LDA on rescaled PBEsol geometries run on NiSi2 (nickel disilicide), open step along [11-2] on the (111) surface, CaF2 structure type, without reconstruction, one-layer-tall step (remark: the same calculation in r2SCAN+rVV10 missed its lab check; not converged with the slab's thickness or the k-mesh) finished: step energy per unit length relative to that of the close-packed B step (triangular microfacet), as a ratio = 1.69
DFT-r2SCAN run on ScAl (space group Pm-3m, cubic), vacancy-assisted Ni migration, replacing scandium, with a scandium-site vacancy as its partner finished: net Bader charge of the Ni atom in the transition state = -1.68 e, Ni magnetic moment at the saddle point = 0 Bohr magnetons, saddle-point relaxation volume = -12.7 Å³, nearest nickel-aluminum distance at the transition state = 2.53 angstrom, nearest nickel-scandium distance at the transition state = 2.98 angstrom
HSE06 on r²SCAN geometries run on GaN (gallium nitride) (space group P63mc, hexagonal), Ge on Ga's site at the perfect basal screw dislocation, Burgers vector 1/3⟨11-20⟩, line along ⟨11-20⟩, core structure: shuffle set, in the middle of a six-membered ring, one defect per 12.7 Å of line (remark: not checked against measurements) finished: stable q (core site, E_F − E_V = E_g/2) = 1 e, most stable charge state in the bulk with the Fermi level at mid-gap = 1 e, core-site defect level (+1/-1) above bulk E_v = 2.65 eV
r²SCAN+rVV10//rev-vdW-DF2 run on atomic Al adsorbed on Al/Co-terminated CoAl(110) precovered with 5.5 P per nm², 0.91 nm² cell (remark: the same calculation in rev-vdW-DF2 missed its lab check on clean surfaces; the slab's lower magnetic state isn't used) finished: formation energy relative to Al(s) = -0.66 eV, shift in adsorption energy vs. the clean surface (positive if weaker) = -0.11 eV
RPBE on rescaled rev-vdW-DF2 geometries run on S_Ta in ε-TaN(10-11) (N termination, site depth 3.7 Å) (remark: the same calculation in rev-vdW-DF2 missed its lab check on pure metals; metastable, as a structure with a displaced host atom lies over 1 eV lower) finished: reaction energy for substituting S for Ta, consuming H2S(g) and releasing H2(g) and Ta(s) = 7.29 eV
DFT-r2SCAN run on 4H-silicon carbide, Be(Si)–F(C), lowest-energy configuration for each charge state (remark: not checked against measurements) finished: lowest of the three principal elastic dipole components, charge -1, Fermi level pinned to the VBM (positive = lattice dilation) = -11.9 eV, middle principal elastic dipole moment at charge -1, Fermi level at VBM (sign convention: positive expands the crystal) = 5.2 eV, largest eigenvalue of the defect force-dipole tensor at charge -1, with the Fermi level at the valence band edge (positive when the defect expands the lattice) = 16.7 eV
TASK on r²SCAN geometries run on S-substituted GaP (F-43m, P-site dopant fraction 6.25%, dopant concentration 1.5×10²¹ cm⁻³), neutral dopants on a regular lattice, r2SCAN cell of the dopant-free crystal, SOC off (remark: the same calculation in HSE06 missed its lab check; the sampled k-points may miss some valleys) finished: m*_opt (undoped host + jellium, same electron concentration) = 0.395 m0, unscreened Drude plasma energy with the dopants replaced by jellium at the same free-electron density = 2.32 eV
rev-vdW-DF2//r²SCAN+rVV10 run on otherwise H-saturated Ge(001)(2×1), reaction Cl* + H* → HCl(g) (recombinative desorption) at neighbouring atoms of two dimers in one row (Ge-Cl and Si-H), periodic surface cell, 2.56 nm² (remark: r2SCAN+rVV10 missed its lab check on barriers; no saddle was found) finished: forward reaction barrier, E_a,fwd = 2.29 eV
r²SCAN+rVV10 with PBEsol's Born charges and ε∞ run on Ca4Zr3O10 member of the Ruddlesden-Popper homologous series, (001) film at +2% biaxial strain, space group Pc, the ideal Ruddlesden-Popper cell's axes a ≤ b, single domain at 0 K and fixed strain (remark: not checked against measurements; the Ruddlesden-Popper cell can't hold tilts that may lower it) finished: min. principal dielectric constant (static) = 21.5, intermediate principal static dielectric constant = 32.1, maximum principal static relative permittivity = 33.0
r²SCAN on r²SCAN+rVV10 geometries run on TiSi2O6 with an amorphous structure, one H2O molecule, energetically preferred site in one glass model, centered 2.09 Å from the nearest atom of the unperturbed network, closest approach H–O at 1.61 Å (remark: not checked against measurements; a learned potential made the glass; bonds of the glass change) finished: insertion energy (from the gas phase, negative when bound) = -1.41 eV
LAK on r²SCAN geometries run on In-Ga-O in the amorphous phase (In:Ga at. ratio 2:1), In atom (bonded to 6 O; 2.63 Å from the defect) at interstitial H (charge +1; as a hydroxyl; nearest metals Ga at 2.4 Å, In at 2.6 Å, Ga at 2.7 Å, In at 2.7 Å and Ga at 2.8 Å) (remark: such values missed their lab check, which had only other elements; a learned potential made the glass) finished: ¹¹⁵In C_Q = 176 MHz
optB88-vdW//rev-vdW-DF2 run on reaction Ir(EtCp)(cod)* → Ir(cyclo[C(CHCH3)CHCHCHCH])(cod)* + H* on Ir(211), cod: 1,5-cyclooctadiene (remark: the same calculation in rev-vdW-DF2 missed its lab check; an adsorbate's ring lies on the surface, and has nearly left its metal) finished: intrinsic activation energy of the surface step, from the adsorbed reactant = 0.81 eV
rev-vdW-DF2 run on bare anatase TiO2(101), ordered monolayer of the phosphonic acid C7H9O3P (R-PO(OH)2 → RPO3H* + H*, R = benzyl, H* on a surface anion), 5.17 molecules per nm², 2 per cell (remark: this kind of calculation missed its lab check; such tilts were far too large; protons moved, so the layer isn't quite the equation's product) finished: average inclination of the tails to the substrate normal = 20.5 °
r²SCAN on HSE06 geometries run on ordered Hf0.5Zr0.5O2 (space group Pc, monoclinic), Ti(Hf)–Y(Zr), polar orthorhombic phase, Hf and Zr in alternate (001) planes, charge 0, spin 1/2, about C1 symmetry, nucleus: Zr with 7 O at 1.98 to 2.29 Å, 3.15 Å from the atom with the most spin (remark: a lower, rearranged state exists) finished: Voronoi spin population of the atom = -0.006 electrons
r²SCAN+rVV10 run on In3AlAs4 (space group P-43m), Re on Al's site, an ordered alloy (remark: the spin is unsure) finished: unpaired-spin count for q = +2 = 2, unpaired-spin count for q = +1 = 1, unpaired-spin count for q = 0 = 0.0, Re local moment for q = +2 (PAW sphere) = 1.34 Bohr magnetons, Re local moment for q = +1 (PAW sphere) = 0.69 Bohr magnetons
PBEsol on HSE06 geometries run on β-silicon nitride, Mg(Si)–P(Si), charge 0, spin 1/2, about C1 symmetry, nucleus: Si with 4 N at 1.73 to 1.74 Å, 3.31 Å from the atom with the most spin finished: Voronoi spin population of the atom = 0.001 electrons
TASK on r²SCAN geometries run on GaP (F-43m) at a substitutional Ge doping level of 7.7×10²⁰ cm⁻³ (Ga-site dopant fraction x = 3.12%), neutral dopants on a regular lattice, r2SCAN cell of the dopant-free crystal, SOC off (remark: not checked against measurements; its carriers are neither clearly free nor bound) finished: doping-induced valence band edge shift (aligned at the host cores) = -0.025 eV, VBM spectral weight = 100 %, proportion of the VBM wavefunction residing on Ge = 0.5 %, VB edge exchange splitting (minority spin minus majority spin) = 0.010 eV
DFT-PBEsol run on polar orthorhombic (Pca21) HfO2 with N on 3.12% of the anion sites and compensating vacancies on 1.56% of the O sites, (111) film at +2% biaxial strain, Hf32O61N2 cell, uniform polarization reversal with the polar and spacer layers swapping roles (remark: not checked against measurements) finished: energy of the switched state relative to the initial state, with the dopant sites unchanged = 26.0 meV per formula unit, ½ΔP on switching, c-axis component = 46.0 μC cm⁻²
DFT-r2SCAN run on a-InGaZnO (In:Ga:Zn = 10:1:1), O atom (bonded to 4 In; 2.60 Å from the defect) at an O vacancy holding one H (charge +1; as H on metal; the missing O was bonded to 4 In; nearest metals In at 2.1 Å, In at 2.1 Å, In at 2.5 Å, In at 2.9 Å and Zn at 3.7 Å) (remark: not checked against measurements; a learned potential made the glass; without the cell's charged background, about 0.2 eV higher per unit of positive charge; with the core hole its sign may differ) finished: initial-state O 1s binding energy relative to the average for oxygen in the defect-free film = 0.33 eV, O 1s BE shift (initial state only, same atom, defective minus pristine) = 0.23 eV
r²SCAN+rVV10 run on cristobalite-like germanium diselenide (space group I-42d, tetragonal), point defect Mn(i) finished: Bader charge on Mn for defect charge state q = +2 = 1.15 e, Bader charge on Mn for defect charge state q = 0 = 1.10 e, Bader charge on Mn for defect charge state q = -2 = 1.06 e, Bader charge on Mn for defect charge state q = -3 = 0.99 e
harmonic transition-state theory on optB88-vdW//rev-vdW-DF2 run on reaction Sc(acac)3* + H* → Sc(acac)2* + Hacac* on Sc/Si-terminated ScSi(010) (axes c < a < b), Hacac: acetylacetone (enol), acac: acetylacetonate (remark: the same calculation in rev-vdW-DF2 missed its lab check on barriers) finished: base-10 logarithm of the per-site forward rate constant in s⁻¹ at 200 °C and unit coverages = -16.3, base-10 logarithm of the per-site forward rate constant in s⁻¹ at 300 °C and unit coverages = -11.1, base-10 logarithm of the per-site forward rate constant in s⁻¹ at 400 °C and unit coverages = -7.4, log10 k_b (s⁻¹ per site, unit coverages) at 300 °C = -8.8
HSE06 ΔSCF run on Si3N4 on the polar planes of Al0.25Ga0.75N, N atom (bonded to 3 Si at 1.66 to 1.73 Å; 2.3 Å from the defect's centre; 3.9 Å into the amorphous Si3N4 from the interface at the N face (000-1) of Al0.25Ga0.75N) at an N vacancy (charge -1; 4.0 Å into the amorphous Si3N4 from the interface at the N face (000-1) of Al0.25Ga0.75N) in a stack (remark: atoms' shifts narrowly missed their lab check; one small model of the interface; a bond of the stack has broken; includes this model's interface dipole) finished: N 1s binding energy shift referenced to the average in the interior of defect-free Al0.25Ga0.75N = -0.74 eV
DFT-r2SCAN run on HfB2 (space group P6/mmm), Na migration by the vacancy mechanism, on Hf's site, paired with a vacancy of Hf (remark: not checked against measurements; activation energies built on it missed their lab check) finished: barrier to migration parallel to the (001) plane = 5.46 eV, E_m (3D), upper bound = 9.03 eV, highest saddle-point energy for solute jumps, relative to the most stable solute–vacancy pair = 2.34 eV
r²SCAN with HSE06 band edges run on ordered Ga0.875Al0.125As (space group F-43m, cubic), point defect Rh(Al), chemically ordered alloy, elemental reservoirs (Δμ_i = 0 for all species) (remark: a lower state may be missing; not checked against measurements) finished: formation energy ΔE_f with the Fermi level at the center of the bandgap = 2.35 eV, most stable charge state with the Fermi level at midgap = 0.00 e